Simulation summary

silanol-terminated SiO2 (α-cristobalite, (101) face) with 4.9 single ≡Si–OH sites per nm², C atom (in C2H5Cl3Ta; bonded to 3 H and C) of the adsorbed product of the step O-TaCl4* + BEt3 → O-TaEtCl3* + BEt2Cl (earlier: TaCl5 binds at O-H and loses Cl as HCl), adsorbate coverage of 0.61 per nm²
functional: r2SCAN ΔSCF on r2SCAN+rVV10 geometries
remark: its lab check passed, but had no case like this; the product may have lower forms
binding energy E_b of the carbon 1s level with respect to the vacuum level of the surface without adsorbates (calibrated to one measured line): 290.36 eV

adsorbate-free Mo(110), C atom (in C2H5Zn; bonded to 3 H and C) of the adsorbed product of the step ZnEt2 → ZnEt* + Et*, adsorbate coverage of 0.89 per nm²
functional: PBEsol ΔSCF on r2SCAN+rVV10 geometries
remark: its lab check passed, but had no case like this; the product may have lower forms; a charge-transfer final state, so the main line may lie higher
E_B(C 1s) (E_F = 0, calibrated to one experimental line): 284.32 eV

adsorbate-free Ir(111), C atom (in C2H6Si; bonded to 3 H and Si; one of 2 alike) of the adsorbed product of the step SiMe3* → SiMe2* + Me* (earlier: SiMe3(NMe2) dissociates at its bond to NMe2), adsorbate coverage of 0.98 per nm²
functional: RPBE ΔSCF on r2SCAN+rVV10 geometries
remark: its lab check passed, but had no case like this; the product may have lower forms
E_B(C 1s) (E_F = 0, calibrated to one experimental line): 283.44 eV

bare Ru(0001), C atom (bonded to O and 2 C, and to Ru of the surface; one of 2 alike) of intact adsorbed acetylacetone (enol), coverage 0.99 per nm²
functional: PBEsol ΔSCF on r2SCAN+rVV10 geometries
remark: its lab check passed, but had no case like this
E_B(C 1s) (E_F = 0, calibrated to one experimental line): 286.11 eV

bare (110) face of RuAl, C atom (in C4H10AlO; bonded to 3 H and C; one of 2 alike) of reacted AlMe2(OiPr) (split into C4H10AlO (on Al and Ru) and CH3 (on Ru)), adsorbate coverage of 1.00 per nm²
functional: RPBE ΔSCF on r2SCAN+rVV10 geometries
remark: its lab check passed, but had no case like this; other products may be lower
E_B(C 1s) (E_F = 0, calibrated to one experimental line): 284.67 eV

gaseous diethyl ether (Et2O), C atom (bonded to 3 H and C; one of 2 alike), isolated molecular species
functional: RPBE ΔSCF on r2SCAN+rVV10 geometries
vacuum-referenced C 1s core-level binding energy calibrated against one experimental peak: 290.59 eV
shift in C 1s core ionisation energy relative to carbon attached to 4 H in CH4 gas: -0.25 eV

gaseous tetramethylgermane (GeMe4), C atom (bonded to 3 H and Ge; one of 4 alike), isolated molecular species
functional: RPBE ΔSCF on r2SCAN+rVV10 geometries
vacuum-referenced C 1s core-level binding energy calibrated against one experimental peak: 289.73 eV
shift in C 1s core ionisation energy relative to carbon attached to 4 H in CH4 gas: -1.11 eV

bare AlN(10-10), C atom (in C2H5S; bonded to 3 H and C) of reacted EtSH (split into C2H5S (on Al) and H (on N)), coverage 1.08 per nm²
functional: HSE06 ΔSCF on r2SCAN+rVV10 geometries
remark: its lab check passed, but had no case like this; other products may be lower
binding energy E_b of the carbon 1s level with respect to the vacuum level of the surface without adsorbates (calibrated to one measured line): 289.61 eV

gaseous N,N'-di-tert-butylacetamidine (HtBu-amd), C atom (bonded to N and 3 C; C-N 1.47 Å, C-C 1.53 Å), isolated molecule
functional: PBEsol ΔSCF on r2SCAN+rVV10 geometries
vacuum-referenced C 1s core-level binding energy calibrated against one experimental peak: 291.55 eV
shift in C 1s core ionisation energy relative to carbon attached to 4 H in CH4 gas: 0.71 eV

bare (0001) surface of α-Al2O3, C atom (in CHO2; bonded to H and 2 O) of reacted HCOOH (split into CHO2 (on Al) and H (on O)), adsorbate coverage of 0.73 per nm²
functional: HSE06 ΔSCF on r2SCAN+rVV10 geometries
remark: other products may be lower; less sure, as electrons probably drifted into a level that the hole pulls down
binding energy E_b of the carbon 1s level with respect to the vacuum level of the surface without adsorbates (calibrated to one measured line): 293.76 eV

bare monoclinic ZrO2(-111), C atom (in C3H9Si; bonded to 3 H and Si; one of 3 alike) of reacted SiHMe3 (split into C3H9Si (on O) and H (on Zr)), coverage 0.75 per nm²
functional: HSE06 ΔSCF on r2SCAN+rVV10 geometries
remark: its lab check passed, but had no case like this; other products may be lower
binding energy E_b of the carbon 1s level with respect to the vacuum level of the surface without adsorbates (calibrated to one measured line): 289.29 eV

Si0.5Ge0.5(100)-(2×1), with one H on each dimer atom, C atom (in C5H9O2; bonded to 2 C and O) of reacted acetylacetone (enol) (turned into C5H9O2 (with H from the slab, on Si)), coverage 0.82 per nm²
functional: PBEsol ΔSCF on r2SCAN+rVV10 geometries
remark: one random arrangement of the alloy; other products may be lower
binding energy E_b of the carbon 1s level with respect to the vacuum level of the surface without adsorbates (calibrated to one measured line): 290.66 eV